DFT results

r²SCAN-D4//PBE0-D3(BJ) gives the gas-phase reaction Mo(NtBu)2(StBu)2 + H2 → Mo(NtBu)2H(StBu) + tBuSH (remark: not checked against measurements) an activation enthalpy at 298 K (one step, from separated reactants) of 122.9 kJ/mol.
rev-vdW-DF2 predicts that C2H5/W(110) has a net Bader charge on the adsorbate of -0.50 e, a work function change on adsorption (one adsorbate per 1.14 nm²) of -0.61 eV and a highest harmonic wavenumber of the adsorbate of 3038 cm-1.
PBE0-D3(BJ)//ωB97X-D3(BJ) predicts that the gas-phase DEA reaction SiOCl(OH) + e⁻ → SiO(OH) + Cl⁻ (remark: not checked against measurements) has a thermochemical threshold energy at 0 K of 0.90 eV.
DD-PBE0 on HSE06 geometries gives interstitial Re in diamond cubic Si (Fd-3m) (charge 0, spin 1/2, about D2 symmetry, nucleus: Si with 4 Si at 2.36 Å, 6.08 Å from the atom with the most spin, mean of 8 alike) (remark: sensitive to the k-mesh; the isotropic part lacks core polarization) an isotropic ²⁹Si hyperfine coupling a of -7.80 MHz and an axial ²⁹Si hyperfine coupling b (A∥ = a + 2b) of -0.48 MHz.
PBEsol (partly with r²SCAN force constants) + T-matrix and Boltzmann transport predicts that a cobalt interstitial defect in diamond (carbon) ([defect] = 1×10²⁰ cm⁻³, q = -1, ignoring scattering from mobile carriers) (remark: the same calculation in r2SCAN missed its lab check on dopants that give free carriers; from a small supercell, whose images affect the defect strongly) has a lattice thermal conductivity at 200 K of 591 W/(m K), a lattice thermal conductivity at 400 K of 337 W/(m K) and a lattice thermal conductivity at 600 K of 307 W/(m K).
r²SCAN+rVV10 gives tetrakis(dimethylamido)hafnium adsorbed on clean (111) facet of Pt (A = 1.07 nm² per cell) (remark: its electronic state is in doubt) a change in the cell's dipole moment on adsorption (positive if its positive end points outward) of 1.05 e Å, a change in work function on adsorption of -1.79 eV, a zero-point correction to the adsorption energy of 0.12 eV and a harmonic entropy of adsorption (250 °C, 1 bar) of -304 J/(mol K).
HSE06 on r²SCAN geometries gives an O atom (bonded to 2 In and 2 Ga; 3.97 Å from the defect) at an O vacancy (charge +2; the missing O was bonded to 2 In and 1 Zn; nearest metals Zn at 2.1 Å, In at 2.2 Å, In at 2.4 Å, Ga at 3.1 Å and Ga at 3.4 Å) in amorphous InGaZnO4 (a-InGaZnO4) (remark: such values missed their lab check; a learned potential made the glass) a quadrupole coupling C_Q of ¹⁷O of -3.48 MHz.
ωB97M-V//ωB97X-D3(BJ) predicts that the gas-phase dissociative ionization e⁻ + SeCl(OEt) → Se(OEt)⁺ + Cl + 2 e⁻ (remark: not checked against measurements) has a thermochemical threshold energy at 0 K of 11.20 eV.
ωB97M-V//ωB97X-D3(BJ) predicts that the gas-phase reaction SbCl2⁻ → SbCl⁻ + Cl (remark: not checked against measurements; a ground state's spin is unsure) has a dissociation energy at 0 K of 3.55 eV.
r²SCAN+rVV10 gives monoclinic P21/c HfO2 with 6.25% Sc substitution on the cation sublattice and, on the O sublattice, 1.56% charge-compensating plus 1.56% uncompensated vacancies (unstressed, disorder represented by a single Hf30Sc2O62 quasirandom cell) (remark: not checked against measurements) a mean static permittivity (at fixed strain) of 17.2, a mean optical permittivity of 4.73, a lowest principal static permittivity (at fixed strain) of 14.4, a middle principal static permittivity (at fixed strain) of 17.9 and a highest principal static permittivity (at fixed strain) of 19.3.
r2SCAN gives an O atom (neighbours Ga at 1.87 Å (which has 4 O), Ga at 1.92 Å (5 O), Ga at 2.00 Å (6 O); 2.67 Å from the defect) at an O vacancy (charge +1; the missing O was bonded to 3 Ga; nearest metals Ga at 1.7 Å, Ga at 1.8 Å, Ga at 2.1 Å, Ga at 3.1 Å and Ga at 3.1 Å) in amorphous Ga2O3 (a-Ga2O3) (remark: not checked against measurements; a learned potential made the glass; this form is never the stable one in HSE06) an isotropic ¹⁷O hyperfine coupling of -66.5 MHz, a principal ¹⁷O hyperfine value (smallest in size) of -56.8 MHz, a principal ¹⁷O hyperfine value (middle in size) of -57.3 MHz and a principal ¹⁷O hyperfine value (largest in size) of -85.4 MHz.
rev-vdW-DF2 predicts that Ru(cyclo[CCHCHCHCHCH])(chd) adsorbed on Ru(0001) precovered with 2.5 CN per nm² (1.59 nm² cell, chd: 1,3-cyclohexadiene) has a net Bader charge on the adsorbate of 0.28 e, a work function change on adsorption of -1.38 eV and a highest harmonic wavenumber of the adsorbate of 3100 cm-1.